Relaxed structures from a DFT study of Al on Hf's site next to Ti on Hf's site in HfZrO4 (Pc); polar orthorhombic phase, Hf and Zr in alternate (001) planes

They can include metastable forms, forms that only their symmetry keeps from distorting, and reference structures, such as a clean host or a free molecule. Many lattices were held, and may come from another functional. Learned potentials proposed many of the starting structures, and made any amorphous part.

A supercell with the defect (1 Al, 22 Hf, 96 O, 1 Ti and 24 Zr atoms, charge -2, net moment 1 μB), relaxed in HSE06:
144
Lattice="-5.2731 -10.1022 5.0861 -5.25 5.0511 -10.1482 5.2808 -5.0511 -10.1641" pbc="T T T"
Zr -0.102 -1.093 -17.9
O -1.369 0.197 -16.566
O -1.398 -4.865 -16.486
O -0.699 -2.178 -15.984
Hf 0.181 -3.845 -15.25
Hf -2.41 -1.156 -15.252
Hf -2.434 -6.213 -15.212
Al -4.894 -8.808 -15.1
O -3.798 -5.214 -13.952
O -1.172 -4.857 -13.959
O -3.792 -0.164 -13.951
O -1.157 0.174 -14.012
O -4.545 -7.92 -13.454
O 0.692 -2.851 -13.46
O -1.926 -2.175 -13.454
O -1.916 -7.227 -13.429
O -4.552 -2.862 -13.423
Zr -2.766 -8.952 -12.733
Zr -5.379 -6.264 -12.675
Zr -0.157 -6.246 -12.687
Zr 2.454 -3.875 -12.706
Zr -2.776 -3.85 -12.677
Zr -0.152 -1.173 -12.713
Zr -2.795 1.244 -12.646
O 3.576 -5.104 -11.613
O -4.023 -10.291 -11.449
O -1.403 -9.931 -11.387
O -4.058 -5.227 -11.396
O 1.094 -5.204 -11.403
O -1.465 -4.884 -11.398
O -4.044 -0.161 -11.392
O -1.417 0.156 -11.435
O -3.354 -7.9 -10.908
O -0.729 -7.265 -10.869
O -5.97 -7.248 -10.868
O 1.895 -2.864 -10.884
O -3.366 -2.839 -10.884
O -5.978 -2.2 -10.85
O -0.738 -2.212 -10.917
O -3.358 2.262 -10.895
Hf -5.054 -8.925 -10.169
Hf 2.787 -6.223 -10.166
Hf -2.451 -1.174 -10.158
Hf -2.423 -11.292 -10.139
Hf 0.185 -8.939 -10.137
Hf -2.46 -6.249 -10.141
Hf -5.095 -3.888 -10.124
Hf 0.146 -3.866 -10.149
Hf -5.05 1.219 -10.135
O 4.148 -4.796 -9.073
O -3.801 -10.273 -8.912
O -1.159 -9.951 -8.855
O -3.81 -5.225 -8.876
O 1.448 -5.218 -8.89
O -6.445 -4.881 -8.852
O -1.186 -4.887 -8.878
O -3.802 -0.174 -8.879
O -6.435 0.188 -8.875
O -1.174 0.165 -8.912
O -4.53 -7.92 -8.369
O 0.732 -7.893 -8.364
O -7.172 -7.25 -8.383
O -1.909 -7.255 -8.352
O 3.365 -7.191 -8.356
O 0.716 -2.866 -8.369
O -1.912 -2.202 -8.381
O -1.921 -12.288 -8.338
O -4.551 -2.862 -8.349
O -7.204 -2.185 -8.309
O -4.538 2.198 -8.342
Zr 2.504 -3.863 -7.653
Zr -2.766 -8.941 -7.603
Zr 2.501 -8.888 -7.614
Zr -5.446 -6.265 -7.575
Zr -0.145 -6.23 -7.602
Zr -2.791 -3.864 -7.595
Zr -5.428 -1.191 -7.602
Zr -0.142 -1.189 -7.623
Zr -2.783 1.183 -7.603
Zr -0.138 -11.36 -7.538
Zr -8.124 -3.875 -7.485
O -4.049 -10.292 -6.356
O -9.657 -4.895 -6.359
O -1.41 0.162 -6.365
O 1.222 -10.263 -6.327
O -1.41 -9.98 -6.305
O -4.073 -5.234 -6.318
O 1.231 -5.222 -6.334
O -6.761 -4.939 -6.268
O -1.424 -4.887 -6.328
O -4.056 -0.171 -6.336
O -0.692 -12.442 -5.763
O -3.329 -7.917 -5.806
O 1.914 -7.89 -5.802
O -5.972 -7.328 -5.847
O -0.718 -7.27 -5.816
O -3.369 -2.851 -5.811
O 1.923 -2.848 -5.82
O -5.992 -2.214 -5.796
O -0.725 -2.216 -5.84
O -3.334 2.184 -5.783
O -8.63 -2.804 -5.728
Hf -2.402 -11.358 -5.06
Hf -5.071 -8.947 -5.085
Hf 0.187 -8.925 -5.061
Hf -2.446 -6.238 -5.063
Hf -5.107 -3.886 -5.052
Hf -2.447 -1.181 -5.073
Hf 0.202 -3.852 -5.048
Ti -7.591 -6.282 -4.936
O -9.065 -5.185 -3.872
O -1.187 0.188 -3.864
O -3.804 -10.302 -3.824
O -1.166 -9.941 -3.799
O -3.806 -5.232 -3.801
O -1.173 -4.899 -3.813
O -3.837 -0.192 -3.815
O -6.42 -4.859 -3.745
O -4.546 -7.928 -3.295
O -1.913 -7.252 -3.287
O -7.164 -7.244 -3.254
O -4.565 -2.871 -3.278
O 0.7 -2.846 -3.282
O -1.926 -2.228 -3.345
O -1.936 -12.259 -3.235
Zr -2.776 -8.935 -2.546
Zr -5.399 -6.247 -2.515
Zr -0.149 -6.231 -2.514
Zr -2.777 -3.856 -2.528
Zr -0.185 -1.117 -2.47
O -4.047 -10.288 -1.253
O -1.435 -4.888 -1.253
O -1.424 -9.915 -1.24
O -4.06 -5.238 -1.235
O -3.354 -7.895 -0.761
O -5.992 -7.273 -0.729
O -3.387 -2.847 -0.748
O -0.754 -2.227 -0.718
Hf -2.456 -11.272 0.017
Hf -5.074 -8.932 0.006
Hf -2.465 -6.24 0.035
O -3.822 -10.284 1.299
O -3.805 -5.193 1.282
O -4.544 -7.87 1.728
